First-principles data

formula  symmetry  functional  result
orthorhombic Cu5Zn3  Cmmm, no. 65  r2SCAN  mean net atomic charge of Cu from Bader analysis -0.11 e; mean net atomic charge of Zn from Bader analysis 0.18 e
cubic LiLu2Ir  Fm-3m, no. 225  r2SCAN  Fermi-level DOS including spin-orbit effects 0.44 per eV per atom; binding energy per atom relative to free atoms (SOC included) 4.77 eV/atom
Mn4ZnC2As  P-6m2  r2SCAN  Mn-3d N(EF) per eV per Mn atom 0.39; Zn-3d N(EF) per eV per Zn atom 0.008; C-2p N(EF) per eV per C atom 0.032; As-4s N(EF) per eV per As atom 0.031; As-4p N(EF) per eV per As atom 0.092
Tl(H2S)(SH)  P-1  r2SCAN+rVV10  mean net atomic charge of Tl from Bader analysis 0.61 e; mean net atomic charge of H from Bader analysis 0.03 e; mean net atomic charge of S from Bader analysis -0.34 e
SiO2  Cmcm  r2SCAN  hole mass parallel to the c-axis 1.1 m0; b-axis hole effective mass 1.7 m0; a-axis hole mass mh,a 6.2 m0
monoclinic HgP2H4  Cc, no. 9  HSE06  calculated band gap Eg 3.29 eV
orthorhombic SrNi2Ga3  Cmcm, no. 63  r2SCAN  density of states at the Fermi level 0.49 per eV per atom
orthorhombic lanthanum zirconate  Cmc2_1, no. 36  r2SCAN  number of 2p electrons per oxygen atom in filled states 4.9; occupied O 2p band center relative to the valence band maximum -1.62 eV
RbCo(SeO4)2  P-1  r2SCAN+U  ΔHf -1.10 eV/atom
tetragonal CaNiAs2  I-4m2, no. 119  r2SCAN  mean Ca Bader volume 13.3 Å3; mean Ni Bader volume 14.5 Å3; mean As Bader volume 24.8 Å3
hexagonal Hf3CuAl3Si2  P-62m, no. 189  r2SCAN  Cu quadrupolar coupling constant CQ (absolute value) 10.4 MHz; highest Cu NQR frequency 5.18 MHz; Vzz(Al) -0.92 ×10²¹ V/m²; electric field gradient asymmetry η at the aluminum nucleus 0.88; Al quadrupolar coupling constant CQ (absolute value) 3.25 MHz; highest Al NQR frequency 0.877 MHz
tetragonal Mn2Fe2NiIrAl2  P-4m2, no. 115  r2SCAN  unsigned on-site spin magnetic moment (Mn, w/ SOC) 3.29 Bohr magnetons; unsigned on-site spin magnetic moment (Ni, w/ SOC) 0.59 Bohr magnetons
hexagonal SrHgRuO5  P6_3/m, no. 176  r2SCAN  number of 5d electrons per mercury atom in filled states 9.7; occupied Hg 5d band center relative to the valence band maximum -5.59 eV; number of 4d electrons per ruthenium atom in filled states 5.4; occupied Ru 4d band center relative to the valence band maximum -4.98 eV; number of 2p electrons per oxygen atom in filled states 4.9; occupied O 2p band center relative to the valence band maximum -3.02 eV
monoclinic V3O(PO4)3  P2_1/m, no. 11  r2SCAN+U  b-axis hole effective mass 9.2 m0
rhombohedral SrCo2Si  R-3m, no. 166  r2SCAN  density of states at the Fermi level 0.26 per eV per atom
rhombohedral BiSbTeSe2  R3m, no. 160  r2SCAN+rVV10 shifted to the HSE06 gap  ordinary refractive index at 589 nm 6.45; n (E ∥ c, λ = 589 nm) 5.50